Computed values

[HSE06] substitutional aluminum (Al_Zr) near the interface in an amorphous ZrO2-on-Al2O3 stack, both layers amorphous, within a-ZrO2, 0.7 Å beyond interface 1, first shell of 7 O (remark: one site in one model; a metastable level; includes a wider rearrangement of the stack; involves a charge at which the stack's own anions bond to each other; not converged with the cell's size; this method missed its lab check): transition level above valence band of amorphous ZrO2 (+1/0) = 2.16 eV, transition level below conduction band of amorphous ZrO2 (+1/0) = 2.91 eV, transition level above valence band of amorphous Al2O3 (+1/0) = 2.20 eV, transition level below conduction band of amorphous Al2O3 (+1/0) = 3.23 eV